formula  symmetry  system  theory  remark  result
tetragonal BTO  -  iron substitutional on barium (Fe_Ba), with the pure elements as reservoirs  r²SCAN with HSE06 band edges  the perfect host is probably unstable at 0 K; not checked against measurements  formation energy ΔEf with the Fermi level at the center of the bandgap 4.67 eV; preferred defect charge q with the electron chemical potential at mid-gap 1 e
ZrSiO4  I41/amd  Cl on O's site, with the pure elements as reservoirs  HSE06  not checked against measurements  formation energy ΔEf with the Fermi level at the center of the bandgap 4.48 eV; preferred defect charge q with the electron chemical potential at mid-gap 1 e; formation energy (charge +1, Fermi level at VBM) 1.26 eV; formation energy (charge -1, Fermi level at VBM) 11.33 eV